DFT results

Formula; Space group; System; Theory; Remark; Result
PbB2ZrO6; R-3, rhombohedral; substitutional Bi impurity at the Pb site (BiPb), 1 out of 7; DFT (LDA); -; "total spin moment ms of the cell 0.999 μB; highest spin moment of any atom 0.477 μB"
huntite-type TbAl3B4O12; -; substitutional Cl impurity at the O site (ClO) (site 1 of 3), 1 out of 24; mBEEF; -; "total spin moment ms of the cell 11 μB; highest spin moment of any atom 5.379 μB"
SrRhCoO6; P312, trigonal; neutral Sr self-interstitial (Sr_{i}), 27-atom supercell; TM; -; "total spin moment ms of the cell 3.849 μB; highest spin moment of any atom 0.657 μB"
Y3AlO6; R-3, rhombohedral; neutral Y self-interstitial (Y_{i}), 40-atom supercell; DFT (r2SCAN); -; "total spin moment ms of the cell 1 μB; highest spin moment of any atom 0.079 μB"
Cs5AuO2Se; P4/mmm, tetragonal; substitutional Zn impurity at the Au site (ZnAu), 1 out of 4; DSH; doubtful; total spin moment ms of the cell 1 μB
MgZrSi2O7; C2, monoclinic; neutral Si vacancy defect (VSi), 33-atom supercell; DFT-PBEsol; -; "total spin moment ms of the cell 4 μB; highest spin moment of any atom 0.663 μB"
Na2AuSn3; P63/mmc, hexagonal; substitutional W impurity at the Na site (WNa) (6-fold site), 1 out of 8; DFT (r2SCAN); doubtful: the moment doesn't fit the electron count, so bands are partly filled on this k-mesh; "total spin moment ms of the cell 2.852 μB; highest spin moment of any atom 1.968 μB"
pyrite-type SiN2; -; substitutional Cr impurity at the Si site (CrSi), 1 out of 16; DFT-PBEsol; -; "total spin moment ms of the cell 2 μB; highest spin moment of any atom 1.822 μB"
MnC2N2S2; P-1, triclinic; neutral S vacancy defect (VS), 28-atom supercell; rev-vdW-DF2; -; "total spin moment ms of the cell 0.000 μB; highest spin moment of any atom 4.255 μB"
Zr3GeO8; I-42m; Mo substituting for Zr (8-fold site), 1 in 6; DFT (r2SCAN); -; "total spin moment ms of the cell 2 μB; highest spin moment of any atom 1.675 μB"
Rb2Cu2TiS4; P42/mcm, tetragonal; substitutional Sb impurity at the Ti site (SbTi), 1 out of 4; DFT-PBEsol; doubtful; "total spin moment ms of the cell 0.333 μB; highest spin moment of any atom 0.084 μB"
Gd3SbO3; C2/m, monoclinic; substitutional Ba impurity at the Gd site (BaGd) (site 2 of 3), dopant: Ba, 16.7%; hybrid DFT (HSE06); not the ground state; "total spin moment ms of the cell 34.8 μB; highest spin moment of any atom 6.927 μB"
Fe6PdNi5; Cmmm, orthorhombic; neutral Fe vacancy defect (VFe) (next to 4 Fe, 6 Ni and 2 Pd), 36-atom supercell; hybrid DFT (HSE06); doubtful; total spin moment ms of the cell 65.05 μB
Mg2Rh5NiB2; P4/mbm; neutral Ni vacancy, 40-atom cell; HISS; doubtful; total spin moment ms of the cell 4.522 μB
Ba2LaTaO6; R-3, rhombohedral; substitutional Pb impurity at the Ta site (PbTa), 1 out of 4; DFT-PBEsol; -; "total spin moment ms of the cell 1 μB; highest spin moment of any atom 0.123 μB"
α-Zn3V2O8; -; substitutional Ca impurity at the vanadium site (Ca_{V}), 1 out of 4; DFT (LDA); doubtful: the moment doesn't fit the electron count, so bands are partly filled on this k-mesh; "total spin moment ms of the cell 2.488 μB; highest spin moment of any atom 0.463 μB"